With BEEF-vdW, we obtain for MnCo5Ga4 (110) [P4/mmm, no. 123] (film thickness 8.0 Å) a net magnetic moment of 0.46 μB/atom.